First-principles data

(111)/(110) interphase boundary between fcc aluminum and CsCl-structure RhAl, listed from the bottom up, matched at 13:7 surface cells, strained by up to 1.3%, close-packed rows parallel by RPBE (remark: the same calculation in r2SCAN missed its lab check; an idealized interface) => Wa for RhAl over Al 2.25 J/m²
fcc Cu(111) / 4 atomic planes of fcc Al(111) / fcc Cu(111) junction, listed from the bottom up, matched at 9:7:9 surface cells, strained by up to 1%, each crystal's close-packed rows turned from the last one's by 19° then 19°, the two leads aligned by DFT (PBEsol) (remark: the same calculation in r2SCAN missed its lab check; an idealized interface) => work of adhesion Wad at the Al/upper Cu interface 2.70 J/m²
the hcp Ru(0001) / D019 Al3Y(0001) junction, listed from the bottom up, matched at 16:3 surface cells, strained by up to 0.4%, each crystal's close-packed rows turned from the last one's by 30° by DFT (PBEsol) (remark: the same calculation in r2SCAN missed its lab check; an idealized interface) => Wa for Al3Y over Ru 3.89 J/m²
bcc Mo(110) / 3 atomic planes of Ta-terminated rock-salt TaN(111) / fcc Cu(111) junction, listed from the bottom up, matched at 10:9:12 surface cells, strained by up to 3.8%, each crystal's close-packed rows turned from the last one's by 0° then 29° by DFT (PBEsol) (remark: the same calculation in r2SCAN missed its lab check; an idealized interface) => Wad of the Mo(bottom)/TaN interface 6.15 J/m², interface work of adhesion, TaN/top Cu 4.16 J/m²
N-terminated rock-salt TaN(111)/fcc Ir(111) interface, listed from the bottom up, matched at 3:4 surface cells, strained by up to 0.5%, each crystal's close-packed rows turned from the last one's by 30° by DFT (r2SCAN) (remark: this method missed its lab check; an idealized interface) => Ir-on-TaN work of adhesion 1.16 J/m²
junction formed by CsCl-type ScAl(110) on bcc Mo(110), listed from the bottom up, matched at 9:4 surface cells, strained by up to 0.4%, each crystal's close-packed rows turned from the last one's by 19° by DFT (PBEsol) (remark: the same calculation in r2SCAN missed its lab check; an idealized interface) => Wa for ScAl over Mo 3.72 J/m²
fcc-Ir(111)/bcc-Mo(110) (2 ML)/fcc-Ir(111) junction, listed from the bottom up, matched at 15:14:15 surface cells, strained by up to 1.4%, each crystal's close-packed rows turned from the last one's by 11° then 11°, the two leads aligned by DFT (PBEsol) (remark: the same calculation in r2SCAN missed its lab check; an idealized interface; a layer is distorted or partly rebuilt; a lower structure may exist) => work of adhesion Wad at the Mo/upper Ir interface 6.11 J/m²
CsCl-type NiAl(110) / 4 atomic planes of Mo2N (fcc metal with ordered N in half of its octahedral holes)(001) / CsCl-type NiAl(110) junction, listed from the bottom up, matched at 3:2:3 surface cells, strained by up to 3.2%, each crystal's close-packed rows turned from the last one's by 11° then 11° by DFT (r2SCAN) (remark: this method missed its lab check; an idealized interface) => Wa, Mo2N/overlying NiAl interface 2.32 J/m²
the coincidence interface of Ir(111) with O-terminated α-quartz SiO2(0001), matched at 13:4 surface cells, rotated by 13.9°, SiO2 strained by -0.4% and -0.4% by DFT (PBEsol) (remark: the same calculation in r2SCAN missed its lab check; an idealized interface; the partner has distorted; the bare oxygen-rich face may have a lower form) => interfacial adhesion energy 3.38 J/m²
fcc-Ir(111)/bcc-Ta(110) (4 ML)/fcc-Ir(111) junction, listed from the bottom up, matched at 6:5:6 surface cells, strained by up to 0.9%, each crystal's close-packed rows turned from the last one's by 19° then 19°, the two leads twinned by DFT (PBEsol) (remark: the same calculation in r2SCAN missed its lab check; an idealized interface) => work of adhesion Wad at the Ta/upper Ir interface 5.79 J/m²
Mo2N (fcc metal with ordered N in half of its octahedral holes)(001) / hcp Ru(0001) junction, listed from the bottom up, matched at 6:17 surface cells, strained by up to 1.8%, each crystal's close-packed rows turned from the last one's by 4° by RPBE (remark: the same calculation in r2SCAN missed its lab check; an idealized interface) => Ru-on-Mo2N work of adhesion 2.87 J/m²
the fcc Rh(111) / C11b WSi2(110) junction, listed from the bottom up, matched at 3:1 surface cells, strained by up to 1.7%, close-packed rows parallel by DFT (PBEsol) (remark: the same calculation in r2SCAN missed its lab check; an idealized interface) => Wa for WSi2 over Rh 5.12 J/m²